DFT results

compound & case & functional & remark & result \\
\hline
CH3NH(ads) → CH2NH(ads) + H(ads) on Al-terminated Ni2Al3(10-11) & - & r2SCAN+rVV10//rev-vdW-DF2 & not checked against measurements & reaction energy (each species adsorbed separately) 0.07 eV \\
SiH3Cl* → SiH2Cl* + H*, Ni/Si-terminated NiSi(111), 1.9 Me-amd nm⁻² precoverage & 1.54 nm² cell, Me-amd: N,N'-dimethylacetamidinate & optB88-vdW//rev-vdW-DF2 & not checked against measurements; an adsorbed state may be short-lived; the layer rearranges into a higher form than its reference, and a lower one may exist; the search may have missed a lower arrangement of the layer & reaction energy (each species adsorbed separately) -1.02 eV \\
the reaction H2O* → OH* + H* on Ir(211) precovered with 1.8 CH2CHCH2 per nm² & 1.09 nm² cell & optB88-vdW//rev-vdW-DF2 & not checked against measurements & reaction energy (each species adsorbed separately) -0.75 eV \\
Hf(NH)Br4* dissociation to Hf(NH)Br3* + Br* on the HfN(100) surface exposing both Hf and N & - & r2SCAN+rVV10//rev-vdW-DF2 & this method puts whole depositions too far uphill & reaction energy (each species adsorbed separately) -0.73 eV \\
amorphous SiO2 (1.4 free OH per nm²) & ligand transfer O* + TaF5 → O-TaF4* + F*, which hands F to a top Si atom (originally bonded to 4 O), 1.45 nm² supercell & RPBE//r2SCAN+rVV10 & not checked against measurements; one patch of a glass that a learned potential made; other bonds change too; the site is in a strained three-membered ring; the surface is metastable, as it has a lower form & reaction energy (from the separated reactants to the product) -1.09 eV \\
amorphous SiO2 with one OH group to six Si (modelled as Si36O75H6) & reaction Si-OH + H2S → Si-SH + H2O of one molecule with one Si-OH bond, at one 1.61 Å bond picked as typical, with the attacked Si bonded to 4 O, and the leaving O to 1 H and 1 Si at an angle of 117° to the bond & r2SCAN+rVV10 & this method missed its lab check on reaction energies; the glass is a bond-switching model & reaction energy (from the free gas and the empty glass, with the by-product removed to the gas, negative if favourable) 0.78 eV \\
reaction Ru(dmbd)* → Ru(CH3C(CH)C(CH2)CH3)* + H* on Al/Ru-terminated RuAl(110) & dmbd: 2,3-dimethylbutadiene & RPBE//rev-vdW-DF2 & this method puts whole depositions too far uphill & reaction energy (each species adsorbed separately) 0.40 eV \\
bond scission of adsorbed CF2O that gives CFO* and F* on rhodium (100) & - & rev-vdW-DF2 & not checked against measurements & reaction energy (each species adsorbed separately) -0.91 eV \\